DFT results

[HSE06 on r²SCAN geometries] amorphous InGaZnO4 generated with a cooling rate of 3 K/ps, In atom (bonded to 5 O; to 6 O without the defect; 2.48 Å from the defect) at an O vacancy holding two H (charge 0; as two H on metals; the missing O was bonded to 2 In and 1 Ga; nearest metals Ga at 1.9 Å, In at 2.0 Å, In at 2.5 Å, Zn at 3.1 Å and Ga at 3.4 Å) (remark: such values missed their lab check, which had only other elements; a learned potential made the glass; the sign means little, as η is near 1): ¹¹⁵In quadrupolar coupling constant C_Q = -321 MHz
[LAK on r²SCAN geometries] a-InZnO (In:Zn = 5:1), In atom (bonded to 6 O; to 5 O without the defect; 2.65 Å from the defect) at interstitial H (charge +1; as a hydroxyl; nearest metals In at 2.5 Å, In at 2.7 Å, In at 2.8 Å, In at 2.8 Å and In at 2.9 Å) (remark: such values missed their lab check, which had only other elements; a learned potential made the glass): ¹¹⁵In quadrupolar coupling constant C_Q = -293 MHz
[r²SCAN with semicore states] amorphous multicomponent oxide with In, Ga and Zn cations in a mole ratio of 5:1:6, In atom (bonded to 5 O at 2.03 to 2.26 Å), no defects, quench #3 (remark: such values missed their lab check, which had only other elements; a learned potential made the glass): ¹¹⁵In quadrupolar coupling constant C_Q = 307 MHz
[LAK on r²SCAN geometries] a-InGaO (In:Ga = 1:1), In atom (bonded to 6 O at 2.06 to 2.36 Å), no defects, quench #1 (remark: such values missed their lab check, which had only other elements; a learned potential made the glass): ¹¹⁵In quadrupolar coupling constant C_Q = -233 MHz
[LAK on r²SCAN geometries] amorphous In2O3 (a-In2O3), In atom (bonded to 6 O; 3.44 Å from the defect) at interstitial H (charge -1; as H on metal; nearest metals In at 1.9 Å, In at 1.9 Å, In at 2.7 Å, In at 2.7 Å and In at 3.4 Å) (remark: such values missed their lab check, which had only other elements; a learned potential made the glass; usually not the lowest form at this charge; includes a lasting rearrangement of the glass): ¹¹⁵In quadrupolar coupling constant C_Q = -145 MHz
[r²SCAN] amorphous multicomponent oxide with In, Ga and Zn cations in a mole ratio of 3:1:1, In atom (bonded to 6 O; 3.55 Å from the defect) at interstitial H (charge -1; as H on metal; nearest metals In at 1.7 Å, In at 2.1 Å, In at 3.1 Å, In at 3.5 Å and Ga at 4.0 Å) (remark: such values missed their lab check, which had only other elements; a learned potential made the glass; usually not the lowest form at this charge; includes a lasting rearrangement of the glass; the sign means little, as η is near 1): ¹¹⁵In quadrupolar coupling constant C_Q = -173 MHz, EFG asymmetry parameter η = 0.99
[LAK on r²SCAN geometries] amorphous multicomponent oxide with In, Ga and Zn cations in a mole ratio of 2:1:3, In atom (bonded to 5 O at 2.04 to 2.28 Å), no defects, quench #1 (remark: such values missed their lab check, which had only other elements; a learned potential made the glass): ¹¹⁵In quadrupolar coupling constant C_Q = -191 MHz
[LAK on r²SCAN geometries] amorphous multicomponent oxide with In, Ga and Zn cations in a mole ratio of 2:1:1, In atom (bonded to 5 O at 2.07 to 2.19 Å), no defects, quench #5 (remark: such values missed their lab check, which had only other elements; a learned potential made the glass; the sign means little, as η is near 1): ¹¹⁵In quadrupolar coupling constant C_Q = -202 MHz
[LAK on r²SCAN geometries] a-InZnO (In:Zn = 2:1), In atom (bonded to 5 O; 3.16 Å from the defect) at an O vacancy holding one H (charge -1; as H on metal; the missing O was bonded to 3 In and 1 Zn; nearest metals In at 1.8 Å, In at 2.0 Å, Zn at 2.1 Å, In at 3.2 Å and In at 3.4 Å) (remark: such values missed their lab check, which had only other elements; a learned potential made the glass; it may ionize in a larger cell; metals trap two of the electrons, and in HSE06 such forms are almost never as stable as charge +1; includes a lasting rearrangement of the glass; the sign means little, as η is near 1): ¹¹⁵In quadrupolar coupling constant C_Q = -317 MHz
[r²SCAN] amorphous In-Ga-Zn oxide (In:Ga:Zn = 2:1:2), In atom (bonded to 5 O; 3.65 Å from the defect) at an O vacancy holding one H (charge -1; as H on metal; the missing O was bonded to 1 In, 1 Ga and 2 Zn; nearest metals Ga at 1.5 Å, In at 1.9 Å, Zn at 2.2 Å, In at 3.0 Å and In at 3.6 Å) (remark: such values missed their lab check, which had only other elements; a learned potential made the glass; metals trap two of the electrons, and in HSE06 such forms are almost never as stable as charge +1): ¹¹⁵In quadrupolar coupling constant C_Q = 258 MHz, EFG asymmetry parameter η = 0.26
[LAK on r²SCAN geometries] a-InGaO (In:Ga = 3:1), In atom (neighbours O at 2.04, 2.13, 2.13, 2.16 and 2.20 Å; nearest metal Ga at 3.20 Å; 3.71 Å from the defect) at interstitial H (charge +1; as a hydroxyl; nearest metals In at 2.6 Å, In at 2.7 Å, In at 2.8 Å, Ga at 2.9 Å and In at 3.5 Å) (remark: such values missed their lab check, which had only other elements; a learned potential made the glass): ¹¹⁵In quadrupolar coupling constant C_Q = 54 MHz, EFG asymmetry parameter η = 0.69
[HSE06 on r²SCAN geometries] a-InGaO (In:Ga = 2:1), In atom (bonded to 6 O; 3.86 Å from the defect) at interstitial H (charge -1; as H on metal; nearest metals In at 1.9 Å, In at 1.9 Å, In at 2.8 Å, In at 3.0 Å and In at 3.3 Å) (remark: such values missed their lab check, which had only other elements; a learned potential made the glass; usually not the lowest form at this charge; includes a lasting rearrangement of the glass): ¹¹⁵In quadrupolar coupling constant C_Q = -190 MHz
[HSE06 on r²SCAN geometries] amorphous In-Ga-Zn oxide (In:Ga:Zn = 4:2:3), In atom (bonded to 5 O; 3.14 Å from the defect) at an O vacancy (charge 0; the missing O was bonded to 2 In and 1 Ga; nearest metals Ga at 1.6 Å, In at 1.8 Å, In at 1.9 Å, In at 3.1 Å and Ga at 3.3 Å) (remark: such values missed their lab check, which had only other elements; a learned potential made the glass): ¹¹⁵In quadrupolar coupling constant C_Q = 215 MHz
[r²SCAN] amorphous multicomponent oxide with In, Ga and Zn cations in a mole ratio of 1:2:1, In atom (bonded to 5 O and 1 H; to 5 O without the defect; 1.84 Å from the defect) at an O vacancy holding one H (charge +1; as H on metal; the missing O was bonded to 1 In and 2 Ga; nearest metals Ga at 1.8 Å, In at 1.9 Å, Ga at 2.2 Å, Ga at 3.6 Å and Ga at 3.7 Å) (remark: such values missed their lab check, which had only other elements; a learned potential made the glass; includes a lasting rearrangement of the glass): ¹¹⁵In quadrupolar coupling constant C_Q = -208 MHz, EFG asymmetry parameter η = 0.24
[r²SCAN] amorphous In-Ga-Zn oxide (In:Ga:Zn = 1:3:2), In atom (bonded to 5 O at 2.04 to 2.20 Å), defect-free, quenched sample 2 (remark: such values missed their lab check, which had only other elements; a learned potential made the glass): ¹¹⁵In quadrupolar coupling constant C_Q = -226 MHz, EFG asymmetry parameter η = 0.62
[r²SCAN] amorphous In-Ga-Zn oxide (In:Ga:Zn = 1:1:4), In atom (bonded to 6 O at 2.10 to 2.30 Å), defect-free, quenched sample 2 (remark: such values missed their lab check, which had only other elements; a learned potential made the glass): ¹¹⁵In quadrupolar coupling constant C_Q = -164 MHz, EFG asymmetry parameter η = 0.42
[HSE06 on r²SCAN geometries] amorphous In-Ga-Zn oxide (In:Ga:Zn = 4:1:1), In atom (bonded to 5 O and 1 H; to 6 O without the defect; 2.01 Å from the defect) at interstitial H (charge -1; as H on metal; nearest metals In at 1.8 Å, In at 2.0 Å, In at 2.9 Å, In at 3.0 Å and Ga at 3.0 Å) (remark: such values missed their lab check, which had only other elements; a learned potential made the glass; usually not the lowest form at this charge; the sign means little, as η is near 1): ¹¹⁵In quadrupolar coupling constant C_Q = -169 MHz
[r²SCAN with semicore states] amorphous In-Ga oxide (In:Ga = 1:2), In atom (bonded to 5 O at 2.08 to 2.21 Å), defect-free, quenched sample 2 (remark: such values missed their lab check, which had only other elements; a learned potential made the glass; the sign means little, as η is near 1): ¹¹⁵In quadrupolar coupling constant C_Q = 228 MHz
[r²SCAN] amorphous multicomponent oxide with In, Ga and Zn cations in a mole ratio of 2:2:1, In atom (bonded to 6 O at 2.05 to 2.46 Å), no defects, quench #2 (remark: such values missed their lab check, which had only other elements; a learned potential made the glass): ¹¹⁵In quadrupolar coupling constant C_Q = 302 MHz, EFG asymmetry parameter η = 0.11